Computed values

YZrAs (yttrium zirconium arsenide) [#129], (100) surface plane, 4.1-Å-thick slab
functional: HSE06 hybrid DFT
work function: 3.5 eV

NaCuBrI [P3m1], (11-20) surface, 10.8 Å film
functional: HISS
electron affinity: 2.2 eV

ZnTa₂O₆ (zinc tantalate) [#136], (100) surface plane, 9.5-Å-thick slab
functional: r2SCAN meta-GGA
surface energy: 1.1 J/m²

InSbS₄ [#10], atomically thin sheet, 2-layer
functional: r2SCAN+rVV10
cleavage energy: 0.3 J/m²

Sc₂Sb₂Se₃Te₃ [#8], atomically thin sheet, 2-layer
functional: rev-vdW-DF2
remark: doubtful
electron affinity: 4.2 eV

Y₃BiTe₂ (yttrium bismuth telluride) [#12]
functional: DFT (PBEsol)
remark: doubtful: it relaxed to a cell whose proportions differ from the given one's by over 8%
density of states within about 0.2 eV of the Fermi level: 0.481 states/eV per atom
shear modulus (Hill average): 30.46 GPa
Young's modulus (Hill average): 79.11 GPa
Poisson's ratio (Hill average): 0.299
longitudinal speed of sound in a polycrystal: 3.889 km/s
transverse speed of sound in a polycrystal: 2.084 km/s

NbAsO5 [P4/n], (100) surface, 9.9 Å film
functional: optB86b-vdW
ionization potential: 7.7 eV

CdCuAgSiTe₄ [#82]
functional: DFT (PBEsol)
energy of formation: -0.1 eV per atom

Ba-Sr-In compound BaSrIn [#216], (110) surface plane, 5.8-Å-thick slab
functional: r2SCAN+SOC
remark: doubtful: it includes the strain energy of another functional's geometry
surface energy: 0.4 J/m²

MnRuCoGa [F-43m]
functional: PET-OMat-S (machine-learned potential)
shear modulus (Hill average): 93.94 GPa
Young's modulus (Hill average): 245.3 GPa
elastic constant C11: 281.3 GPa
elastic constant C12: 175.1 GPa
elastic constant C44: 137.6 GPa
Poisson's ratio (Hill average): 0.306

Co-Ag-Cu compound Co₃AgCu₂ [#156], (112̄0) surface plane, 5.1-Å-thick slab
functional: HSE06 hybrid DFT
remark: doubtful: it includes the strain energy of another functional's geometry
surface energy: 1.2 J/m²

Mo-Co-Rh compound Mo₂Co₃Rh₃ [#6]
functional: DFT (PBEsol)
density: 11.20 g/cm³
mean distance to the nearest neighbour: 2.550 Å
lattice constant a: 5.255 Å
lattice constant b: 4.180 Å
lattice constant c: 5.256 Å
β of the conventional cell: 119.6 °

PdRhSe3 [R-3], Sc substituting for Rh, 1 in 6
functional: DFT (PBEsol)
density of states within about 0.4 eV of the Fermi level: 0.556 states/eV per atom

Nb-Mo-Co-Al compound NbMoCoAl₉ [#149], Ag substitutional on Al (Ag_Al) (site 3 of 4), 1 out of 27
functional: HSE06 hybrid DFT
substitution energy: 1.4 eV

CsClF₆ [#148]
functional: r2SCAN-L
remark: doubtful
hole mass (harmonic mean over directions): 4.899 m_e

Sc₃ZrO₆ (scandium zirconium oxide) [#11], neutral vacancy on the O sublattice (V_O) (site 4 of 6), 40-atom cell, chemical potentials of the pure elements
functional: r2SCAN+rVV10
defect formation energy: 6.5 eV